LAK on r2SCAN+rVV10 geometries run on 2H-MoSe2 (P63/mmc) with P on 1% of the Se sites (3.2×10²⁰ cm⁻³), bulk layered crystal, periodic array of neutral dopants, at the undoped r2SCAN+rVV10 lattice, no spin-orbit coupling (remark: the same calculation in HSE06 missed its lab check) finished: Drude effective mass for an equal density of holes in the rigid bands of the undoped host = 0.944 m_0, unscreened plasma energy of the undoped host in the rigid-band approximation at the same hole concentration = 0.687 eV
TASK on r2SCAN geometries run on GaAlAs2 (P-4m2) with Si on 6.25% of the Al sites (6.8×10²⁰ cm⁻³), ordered alloy, periodic array of neutral dopants, at the undoped r2SCAN lattice, no spin-orbit coupling (remark: the same calculation in HSE06 missed its lab check; the sampled k-points may miss some valleys) finished: m*_opt (undoped host + jellium, same electron concentration) = 0.337 m_0, bare plasma frequency ω_p of the dopant-free host with equally many electrons in jellium = 1.67 eV
HSE06 on r2SCAN geometries run on cubic BN (F-43m) doped with C on 3.12% of the N sites (2.7×10²¹ cm⁻³), neutral dopant in a -43m configuration, repeated periodically, cell clamped at the dopant-free r2SCAN lattice, SO coupling ignored (remark: this method missed its lab check; another form is close in energy, and other methods may prefer it) finished: Drude effective mass for an equal density of holes in the rigid bands of the undoped host = 0.706 m_0, unscreened plasma energy of the undoped host in the rigid-band approximation at the same hole concentration = 2.28 eV
TASK on r2SCAN geometries run on α-Ga₂O₃ (R-3c) doped with Si on 1.56% of the Ga sites (6.5×10²⁰ cm⁻³), periodically doped with neutral impurities, r2SCAN cell parameters from before doping, excluding SOC (remark: the same calculation in HSE06 missed its lab check) finished: rigid-band electron optical effective mass of the undoped host at equal carrier density = 0.388 m_0, bare plasma frequency ω_p of the pristine host under rigid-band n-type doping to the same carrier density = 1.52 eV
HSE06 on r2SCAN geometries run on bulk AlAs (F-43m) in which S substitutes for 6.25% of the As (N_S = 1.4×10²¹ cm⁻³), periodically doped with neutral impurities, r2SCAN cell parameters from before doping, excluding SOC (remark: this method missed its lab check) finished: rigid-band electron optical effective mass of the undoped host at equal carrier density = 0.427 m_0, bare plasma frequency ω_p of the pristine host under rigid-band n-type doping to the same carrier density = 2.10 eV
LAK on r2SCAN+rVV10 geometries run on Cl-doped 2H-MoSe₂ (P63/mmc) with 1.56% of Se sites substituted (5.0×10²⁰ cm⁻³), bulk van der Waals crystal, ordered neutral dopants, lattice fixed at undoped-host r2SCAN+rVV10 values, 3m site, without spin-orbit coupling (remark: the same calculation in HSE06 missed its lab check; another form is close in energy, and other methods may prefer it; the sampled k-points may miss some valleys) finished: m*_opt (undoped host + jellium, same electron concentration) = 0.667 m_0, bare plasma frequency ω_p of the dopant-free host with equally many electrons in jellium = 1.02 eV
r2SCAN meta-GGA run on cubic SrTiO₃ (Pm-3m) doped with Ce on 6.25% of the Sr sites (1.0×10²¹ cm⁻³), periodically doped with neutral impurities, r2SCAN cell parameters from before doping, excluding SOC (remark: the same calculation in HSE06 missed its lab check; forms that distort the whole host were lower) finished: rigid-band electron optical effective mass of the undoped host at equal carrier density = 0.737 m_0, bare plasma frequency ω_p of the pristine host under rigid-band n-type doping to the same carrier density = 1.40 eV
HSE06 on r2SCAN geometries run on F-43m BAs containing 5.7×10²⁰ cm⁻³ of Ge_B defects (1.56% of B sites), periodically doped with neutral impurities, r2SCAN cell parameters from before doping, excluding SOC (remark: this method missed its lab check) finished: rigid-band electron optical effective mass of the undoped host at equal carrier density = 0.325 m_0, bare plasma frequency ω_p of the pristine host under rigid-band n-type doping to the same carrier density = 1.56 eV
LAK on r2SCAN geometries run on bulk BAs (F-43m) in which Te substitutes for 6.25% of the As (N_Te = 2.3×10²¹ cm⁻³), periodically doped with neutral impurities, r2SCAN cell parameters from before doping, excluding SOC (remark: the same calculation in HSE06 missed its lab check) finished: rigid-band electron optical effective mass of the undoped host at equal carrier density = 0.419 m_0, bare plasma frequency ω_p of the pristine host under rigid-band n-type doping to the same carrier density = 2.74 eV
LAK on r2SCAN geometries run on F-43m BP containing 6.7×10²⁰ cm⁻³ of Te_P defects (1.56% of P sites), periodically doped with neutral impurities, r2SCAN cell parameters from before doping, excluding SOC (remark: the same calculation in HSE06 missed its lab check) finished: rigid-band electron optical effective mass of the undoped host at equal carrier density = 0.378 m_0, bare plasma frequency ω_p of the pristine host under rigid-band n-type doping to the same carrier density = 1.56 eV
r2SCAN meta-GGA run on bulk AlP (F-43m) in which Zn substitutes for 6.25% of the Al (N_Zn = 1.5×10²¹ cm⁻³), periodically doped with neutral impurities, r2SCAN cell parameters from before doping, excluding SOC (remark: the same calculation in HSE06 missed its lab check) finished: Drude effective mass for an equal density of holes in the rigid bands of the undoped host = 0.666 m_0, unscreened plasma energy of the undoped host in the rigid-band approximation at the same hole concentration = 1.77 eV
r2SCAN on r2SCAN+rVV10 geometries run on Nb-doped 2H-MoTe₂ (P63/mmc) with 2% of Mo sites substituted (2.6×10²⁰ cm⁻³), layered bulk, neutral dopants in a periodic supercell, undoped r2SCAN+rVV10 lattice parameters, without SOC (remark: the same calculation in HSE06 missed its lab check; the sampled k-points may miss some valleys) finished: m*_opt (undoped host + jellium, same hole concentration) = 1.31 m_0, unscreened plasma energy E_p of the host crystal with the same hole density compensated by jellium instead of dopant ions = 0.523 eV
HSE06 on r2SCAN geometries run on F-43m AlP containing 3.8×10²⁰ cm⁻³ of Se_P defects (1.56% of P sites), periodically doped with neutral impurities, r2SCAN cell parameters from before doping, excluding SOC (remark: this method missed its lab check) finished: rigid-band electron optical effective mass of the undoped host at equal carrier density = 0.375 m_0, bare plasma frequency ω_p of the pristine host under rigid-band n-type doping to the same carrier density = 1.18 eV
TASK on r2SCAN+rVV10 geometries run on Re-doped 2H-MoSe₂ (P63/mmc) with 4.17% of Mo sites substituted (6.7×10²⁰ cm⁻³), layered bulk, neutral dopants in a periodic supercell, undoped r2SCAN+rVV10 lattice parameters, without SOC (remark: the same calculation in HSE06 missed its lab check; the sampled k-points may miss some valleys) finished: m*_opt (undoped host + jellium, same electron concentration) = 0.746 m_0, bare plasma frequency ω_p of the dopant-free host with equally many electrons in jellium = 1.12 eV